Simulation summary

- ZrO + OH dissociation channel of the isolated ZrO(OH) molecule: r²SCAN-D4//ωB97X-D3(BJ) (remark: not checked against measurements; a ground state's spin is unsure) bond dissociation energy at 0 K 5.17 eV
- zinc-blende AlP, Ti$_\text{Al}$ center, charge state +1, free-carrier scattering neglected: r²SCAN + T-matrix and Boltzmann transport (remark: this method missed its lab check on dopants that give free carriers; the defect's scattering is probably a little low) lattice thermal conductivity at 300 K (1e17 defects/cm³) 106 W/(m K), lattice thermal conductivity at 300 K (1e18 defects/cm³) 105 W/(m K), lattice thermal conductivity at 300 K (1e19 defects/cm³) 95.5 W/(m K), lattice thermal conductivity at 300 K (1e20 defects/cm³) 59.7 W/(m K), lattice thermal conductivity at 300 K (1e21 defects/cm³) 23.2 W/(m K)
- amorphous InGaZnO$_4$, Ga atom (bonded to 4 O; 2.95 Å from the defect) at an O vacancy (charge 0; the missing O was bonded to 3 In and 1 Zn; nearest metals In at 1.3 Å, In at 2.1 Å, Zn at 2.2 Å, In at 2.9 Å and Ga at 3.0 Å): DFT (r2SCAN) (remark: such values missed their lab check; a learned potential made the glass) quadrupole coupling C_Q of ⁷¹Ga -13.9 MHz, field-gradient asymmetry η 0.38
- amorphous In-Zn oxide (In:Zn = 1:5), Zn atom (bonded to 4 O; 3.56 Å from the defect) at an O vacancy (charge 0; the missing O was bonded to 4 Zn; nearest metals Zn at 1.4 Å, Zn at 1.7 Å, Zn at 2.1 Å, Zn at 2.5 Å and Zn at 3.6 Å): DFT (r2SCAN) (remark: such values missed their lab check; a learned potential made the glass) quadrupole coupling C_Q of ⁶⁷Zn 21.3 MHz, field-gradient asymmetry η 0.49